{"compound": "AlBiSe", "space_group": "P21/m", "system": "-1.2% uniaxial strain along [010]", "method": "DFT (LDA)", "theoretical band gap [eV]": 0.3}
{"compound": "Cs2GeCl5I", "space_group": "I4mm", "method": "DFT-PBEsol", "formation energy [eV/atom]": -1.4}
{"compound": "Nb1 Zn3 Zr2", "space_group": "P4/mmm, #123", "method": "HISS", "density of states within about 0.2 eV of the Fermi level [states/eV per atom]": 0.272}
{"compound": "As1 Ga4 P1 Sb2", "space_group": "R3m, #160", "system": "at 6 GPa", "method": "DFT-HSE06", "remark": "doubtful", "theoretical smallest direct gap [eV]": 0.323}